Calculated properties

When the reaction Ir(EtCp)(chd)* → Ir(chd)* + (EtCp)* on Ir(211) (chd: 1,3-cyclohexadiene) is calculated with rev-vdW-DF2, the TS Ir···C distance (bond cleavage) is 2.69 Å, the magnitude of the TS imaginary frequency with the slab atoms held fixed is 142 cm⁻¹, the transition-state net Bader charge of the adsorbate is -0.15 e and the ZPE correction to the forward barrier is -0.04 eV.